| compound | symmetry | system | theory | result |
|---|---|---|---|---|
| Y4As3F3 | P2/m | - | DFT (PBE) | a-axis lattice constant 5.986 angstrom; b 4.356 angstrom; lattice constant c 9.099 angstrom; conventional unit-cell parameter β 97.13 ° |
| alpha-germanium monotelluride | R3m | Ge-site Au, 25% Au doping, -1.6% biaxial strain in the (0001) plane | DFT (PBEsol) | a-axis lattice constant 4.096 angstrom; lattice constant c 10.28 angstrom; ⟨d_NN⟩ (dopant site, 6-fold coordination) 2.921 angstrom; relative variation of the volume per atom -2.805 % |
| ScTaAlGaSi2 | C2 | - | DFT (PBE) | a-axis lattice constant 5.084 angstrom; b 8.643 angstrom; lattice constant c 5.154 angstrom; theoretical density 6.301 g/cc; mean NN distance 2.673 angstrom; mean Ga–neighbor distance (10 nearest neighbors) 2.829 angstrom |
| Au5Sn intermetallic | R32 | Sn-site In, 1/4 substitution | DFT (PBE) | a-axis lattice constant 5.138 angstrom; lattice constant c 14.83 angstrom; ⟨d_NN⟩ (dopant site, 12-fold coordination) 2.979 angstrom; relative variation of the volume per atom -0.301 % |